{"compound": "bare bixbyite Y2O3(111)", "system": "reaction Y* + 3 Hhfac(g) → Y vacancy holding 3 H + Y(hfac)3(g) at a top Y atom (originally bonded to 5 O), 1.94 nm² cell", "method": "HSE06-D3(BJ)//r²SCAN+rVV10", "remark": "r2SCAN+rVV10 missed its lab check on which materials etch", "overall reaction energy, normalised to the number of atoms removed [eV]": -1.96}
{"compound": "V_O near the SiO₂/4H-SiC interface, polar (0001) and (000-1) faces", "system": "3.1 Å into the amorphous SiO2 from interface 1, the Si face, (0001), of 4H-SiC against SiO2, total charge 0, reaction: Si-Si + H2O → Si-OH + H-Si", "method": "HISS", "remark": "one path at one site in one model; not checked against measurements", "energy of the reaction-path starting point relative to the neutral site and H₂O at infinite separation [eV]": -0.01, "energy of the reaction-path end point relative to the neutral site and H₂O at infinite separation [eV]": -0.95}
{"compound": "H/Si(110) at a coverage of one H on every top-layer Si atom", "system": "etch step (*Si)(*SiH)2SiF + HF(g) → (*Si)(*SiH)SiF2 + *SiH2 (HF breaking the Si-Si chain bond), 1.25 nm² cell", "method": "HSE06-D3(BJ)//r²SCAN+rVV10 with a ωB97M-V cluster correction", "remark": "not checked against measurements", "reactant adsorption energy (negative if bound) [eV]": -0.27, "product energy minus the sum of the isolated reactant energies [eV]": -0.43}
{"compound": "HCl adsorbed on hydroxylated α-quartz SiO₂(0001) with 9.7 geminal OH groups per nm²", "system": "coverage 0.70 per nm², intact", "method": "HSE06-D3//r²SCAN+rVV10", "remark": "the same calculation in r2SCAN+rVV10 missed its lab check", "binding energy to the surface (negative if bound) [eV]": -0.33}
{"compound": "amorphous In-Ga-Zn oxide (In:Ga:Zn = 3:1:2)", "system": "O atom (bonded to 2 Ga and 1 Zn at 1.80 to 1.98 Å), defect-free, quenched sample 1", "method": "r²SCAN with semicore states", "remark": "such values missed their lab check; a learned potential made the glass", "electric quadrupole coupling constant C_Q of the O-17 nucleus [MHz]": -4.98}
{"compound": "low-density a-InGaZnO₄ model with ρ = 5.24 g·cm⁻³", "system": "Ga atom (bonded to 5 O at 1.83 to 2.15 Å), defect-free, quenched sample 7", "method": "HSE06 on r²SCAN geometries", "remark": "such values missed their lab check; a learned potential made the glass", "gallium-71 quadrupolar coupling C_Q [MHz]": -13.3}
{"compound": "*BH₂Br → *BHBr + *H over Mo(321)", "method": "harmonic transition-state theory on optB88-vdW//rev-vdW-DF2", "remark": "the same calculation in rev-vdW-DF2 missed its lab check on barriers", "log10 k_fwd (s⁻¹) at 200 °C": 7.2, "log10 k_fwd (s⁻¹) at 300 °C": 8.2, "log10 k_fwd (s⁻¹) at 400 °C": 9.0, "log10 kb (s⁻¹ per site, unit coverages) at 300 °C": 7.6, "common logarithm of the reaction probability per molecule striking the surface from the gas at 300 °C": 0.0}
{"compound": "(2×1)-O/W(110) with 1/2 ML of O at 3-fold sites", "system": "(cyclopentadienyl)tris(dimethylamido)hafnium adsorbed, 1.13 nm² cell, gas at 10 Pa", "method": "transition-state theory on optB88-vdW//r²SCAN+rVV10", "remark": "not checked against measurements; crowded by its periodic images", "common logarithm of the fraction of sites occupied by the intact molecule at equilibrium at 250 °C, disregarding reactions": -4.9}
{"compound": "dissociative electron attachment to gas-phase MoCl₂(NH₂) producing MoCl₂⁻ and NH₂", "method": "B2GP-PLYP-D3(BJ)//ωB97X-D3(BJ)", "remark": "not checked against measurements", "0 K thermochemical limit for the reaction [eV]": 1.34}
{"compound": "Si-O hydrolysis step in acidic wet etching of SiO₂ (modeled by the SiF₃-OSi(OH)₃ cluster) with aqueous H₃O⁺", "system": "3 further explicit waters, etchant at 1 mol/L, associative path", "method": "PBE0-D3(BJ)/SMD//B3LYP-D4", "remark": "this method missed its lab check; probably too high, as the hydronium must stay beside the bond", "ΔG(INT3, adduct) vs. separated reactants at 25 °C [kJ mol⁻¹]": 59.4, "G(TS4) − G(separated reactants) for Si-O cleavage at 25 °C [kJ mol⁻¹]": 68.4, "Gibbs energy ΔG of the post-reactive complex relative to the reactants at infinite separation (25 °C) [kJ mol⁻¹]": 45.6}
{"compound": "a-InGaZnO (In:Ga:Zn = 2:2:1)", "system": "Zn atom (bonded to 4 O at 1.96 to 2.06 Å), defect-free, quenched sample 2", "method": "r²SCAN with semicore states", "remark": "such values missed their lab check; a learned potential made the glass", "nuclear quadrupole coupling constant C_Q of ⁶⁷Zn [MHz]": 12.9}
{"compound": "gas-phase dissociative electron attachment e⁻ + Si(CH2tBu)Cl3 → Si(CH2tBu)Cl2 + Cl⁻", "method": "PBE0-D3(BJ)//ωB97X-D3(BJ)", "remark": "not checked against measurements", "0 K thermochemical limit for the reaction [eV]": 1.10}
{"compound": "rock-salt yttrium bismuthide", "space_group": "Fm-3m, no. 225", "system": "r2SCAN structure", "method": "LAK", "remark": "without dispersion, so weakly bound layers or chains may lie too far apart", "ρ₀λ figure of merit in the constant-mean-free-path approximation [×10⁻¹⁶ Ω m²]": 67.5}
{"compound": "L10 CdPt", "system": "(101) top surface, current along [010], single crystal with fully diffuse surfaces", "method": "r²SCAN + a Boltzmann size-effect model", "remark": "not checked against measurements; its bulk resistivity comes from a calculation that missed its lab check", "electrical resistivity at T = 295 K for a square cross-section interconnect line with 5 nm width [μΩ cm]": 36.2, "electrical resistivity at T = 295 K for a square cross-section interconnect line with 10 nm width [μΩ cm]": 20.6, "electrical resistivity at T = 295 K for a square cross-section interconnect line with 20 nm width [μΩ cm]": 12.4}
{"compound": "BaPt2Ga2", "space_group": "P21/c", "system": "r2SCAN structure, axes b < c < a", "method": "hybrid DFT (HSE06)", "average Fermi velocity [×10⁵ m/s]": 4.61}
{"compound": "the gas-phase dissociative electron attachment e⁻ + ZnH(OiPr) → ZnH⁻ + OiPr", "method": "r²SCAN-D4//ωB97X-D3(BJ)", "remark": "not checked against measurements", "0 K thermochemical limit for the reaction [eV]": 2.88}
{"compound": "AlCl adlayer on Al-terminated RuAl(100)", "system": "1.07 nm² cell", "method": "rev-vdW-DF2", "remark": "lies above a mixture of thinner and denser layers in rev-vdW-DF2", "work function at an adsorbate density of 1.9 nm⁻² [eV]": 4.05}
{"compound": "CaGe₂Pd₂", "space_group": "I4/mmm, no. 139", "system": "r2SCAN structure", "method": "PBEsol + Boltzmann transport with a constant mean free path", "remark": "the same calculation in r2SCAN missed its lab check", "nH(295 K) from the magnitude of the mean Hall coefficient [×10²² cm⁻³]": 10.7, "Hall-effect mobility at 295 K per nm of carrier mean free path [cm²/(V s)]": 0.522}
{"compound": "isolated system of one neutral krypton atom and one neutral tellurium atom", "system": "lowest electronic state found, the interaction energy over the bare nuclei's repulsion", "method": "scalar-relativistic r²SCAN", "remark": "not checked against measurements", "φ(r = 0.3 Å)": 0.122, "φ(r = 0.35 Å)": 0.0975, "φ(r = 0.4 Å)": 0.0776, "φ(r = 0.45 Å)": 0.0618, "φ(r = 0.5 Å)": 0.0503, "φ(r = 0.6 Å)": 0.0348}
{"compound": "(CH3)3CN adsorbed on Si-terminated Mo3Si(110)", "method": "optB88-vdW//rev-vdW-DF2", "remark": "the same calculation in rev-vdW-DF2 missed its lab check", "formation energy relative to CH₄(g), NH₃(g) and H₂(g) [eV]": 1.71}
{"compound": "Si–H bond oxidation in Si(OH)F₂-H by aqueous H₂O₂", "system": "3 further explicit waters, etchant at 1 mol/L, multistep oxidation", "method": "LC-ωPBE-D3(BJ)/SMD//B3LYP-D4", "remark": "this method missed its lab check", "G_rel of the reactant complex (RC) at 25 °C, with the infinitely separated reactants set to zero [kJ mol⁻¹]": 23.2, "Gibbs free energy of the intermediate (adduct) relative to the separated reactants at 25 °C [kJ mol⁻¹]": 43.1, "ΔG(25 °C) for separated reactants → TS2 (Si–H and O–O cleavage with H–O formation and H transfer) [kJ mol⁻¹]": 114.0, "Gibbs energy ΔG of the post-reactive complex relative to the reactants at infinite separation (25 °C) [kJ mol⁻¹]": -435.8}
{"compound": "reaction Ru(hfac)2* + O* → Ru(CF3C(O)CC(CF3)O)(hfac)* + OH* on Ru(0001)", "system": "hfac: hexafluoroacetylacetonate", "method": "RPBE//rev-vdW-DF2", "remark": "this method puts whole depositions too far uphill", "ΔE_rxn (species adsorbed separately) [eV]": 0.49}
{"compound": "B₆La₃Ru₈", "space_group": "Fmmm, no. 69", "system": "r2SCAN structure, axes a < b < c", "method": "DFT (r2SCAN)", "average Fermi velocity [×10⁵ m/s]": 2.88}
{"compound": "chd adsorbed on Si-terminated Mo5Si3(110)", "system": "chd: 1,3-cyclohexadiene", "method": "detailed balance with unit sticking on optB88-vdW//rev-vdW-DF2", "remark": "the same calculation in rev-vdW-DF2 missed its lab check on binding energies", "base-10 logarithm of the desorption rate constant in s⁻¹ at 200 °C": 0.3, "base-10 logarithm of the desorption rate constant in s⁻¹ at 300 °C": 3.5, "base-10 logarithm of the desorption rate constant in s⁻¹ at 400 °C": 5.7}